First-principles data

Task: estimate the PBEsol result for UCo2Ni2Sn in Imm2, no. 44 (SL with (m, n) = (1, 1)).
Answer: average bond length from Ni to its 6 closest atoms 2.423 Å

Q: What does LDA give for PdNi2 in P-3m1?
A: The density of states N(E) averaged over approximately EF ± 0.4 eV is 1.543 states/eV per atom, the spin polarisation near the Fermi level is -61.50 % and the largest local spin magnetic moment μ_spin is 0.718 μB.

Task: estimate the PBEsol result for Cu3AsSe2S2 in Cmm2, no. 35 (SL with (m, n) = (1, 1)).
Answer: density of states N(E) averaged over approximately EF ± 0.4 eV 0.444 states/eV per atom

Q: What does HSE12s give for Pd2Al in I4/mcm, no. 140?
A: The theoretical band gap is 0.00 eV.